## isolated neutral Cl–La atom pair, lowest-energy electronic solution found, vs. two non-interacting atoms
scalar-relativistic LDA results
remark: not checked against measurements
interaction energy (2 Å apart): -3.595 eV
interaction energy (2.2 Å apart): -5.444 eV

## isolated neutral Y–Ba atom pair, lowest-energy electronic solution found, vs. two non-interacting atoms
scalar-relativistic r2SCAN results
remark: not checked against measurements
interaction energy (2.4 Å apart): 0.643 eV
interaction energy (2.6 Å apart): -0.323 eV
interaction energy (2.8 Å apart): -0.766 eV

## isolated neutral Co–I atom pair, lowest-energy electronic solution found, vs. two non-interacting atoms
scalar-relativistic r2SCAN results
remark: not checked against measurements
interaction energy (0.7 Å apart): 665.3 eV
interaction energy (0.8 Å apart): 409.5 eV
interaction energy (0.9 Å apart): 255.1 eV

## isolated neutral Rh–Hf atom pair, lowest-energy electronic solution found, vs. two non-interacting atoms
scalar-relativistic MP2 results
remark: not checked against measurements; lacks spin-orbit coupling, which matters here; less sure, as one determinant describes the pair poorly
interaction energy (1.2 Å apart): 72.03 eV

## an isolated pair of neutral K and Ge atoms, lowest electronic state found, relative to the separate atoms
scalar-relativistic r2SCAN results
remark: not checked against measurements
interaction energy (0.5 Å apart): 1155.4 eV
interaction energy (0.6 Å apart): 625.2 eV
interaction energy (0.7 Å apart): 369.7 eV
interaction energy (0.8 Å apart): 235.3 eV
interaction energy (0.9 Å apart): 156.1 eV
interaction energy (1 Å apart): 104.6 eV

## an isolated pair of neutral Ti and Bi atoms, lowest electronic state found, relative to the separate atoms
scalar-relativistic Hartree-Fock results
remark: not checked against measurements
interaction energy (0.7 Å apart): 791.9 eV
interaction energy (0.8 Å apart): 483.9 eV
interaction energy (0.9 Å apart): 310.6 eV
interaction energy (1 Å apart): 207.1 eV

## isolated neutral Be–Ni atom pair, lowest-energy electronic solution found, vs. two non-interacting atoms
scalar-relativistic r2SCAN results
remark: not checked against measurements
interaction energy (0.1 Å apart): 8025.4 eV
interaction energy (0.125 Å apart): 5603.4 eV
interaction energy (0.15 Å apart): 4091.8 eV
interaction energy (0.2 Å apart): 2349.6 eV
interaction energy (0.25 Å apart): 1440.6 eV
interaction energy (0.3 Å apart): 933.2 eV

## an isolated pair of neutral Co and Ni atoms, lowest electronic state found, relative to the separate atoms
scalar-relativistic PBE0 results
remark: not checked against measurements
interaction energy (2 Å apart): -1.176 eV

## isolated neutral Be–B atom pair, lowest-energy electronic solution found, vs. two non-interacting atoms
scalar-relativistic r2SCAN results
remark: not checked against measurements
interaction energy (0.6 Å apart): 46.83 eV
interaction energy (0.7 Å apart): 31.67 eV
interaction energy (0.8 Å apart): 22.15 eV
interaction energy (0.9 Å apart): 15.37 eV
interaction energy (1 Å apart): 10.35 eV
interaction energy (1.1 Å apart): 6.307 eV

## isolated neutral Be–Kr atom pair, lowest-energy electronic solution found, vs. two non-interacting atoms
scalar-relativistic Hartree-Fock results
remark: not checked against measurements
interaction energy (0.35 Å apart): 905.3 eV
interaction energy (0.4 Å apart): 658.5 eV
interaction energy (0.45 Å apart): 482.9 eV
interaction energy (0.5 Å apart): 360.2 eV
interaction energy (0.6 Å apart): 213.1 eV
interaction energy (0.7 Å apart): 136.2 eV

## an isolated pair of neutral Co and Pt atoms, lowest electronic state found, relative to the separate atoms
scalar-relativistic LDA results
remark: not checked against measurements
interaction energy (0.35 Å apart): 7488.0 eV
interaction energy (0.4 Å apart): 5063.7 eV
interaction energy (0.45 Å apart): 3547.1 eV
interaction energy (0.5 Å apart): 2551.0 eV
interaction energy (0.6 Å apart): 1361.4 eV
interaction energy (0.7 Å apart): 737.5 eV

## isolated neutral Nb–Ir atom pair, lowest-energy electronic solution found, vs. two non-interacting atoms
scalar-relativistic PBE0 results
remark: not checked against measurements; lacks spin-orbit coupling, which matters here
interaction energy (1.8 Å apart): -2.547 eV
interaction energy (2 Å apart): -4.503 eV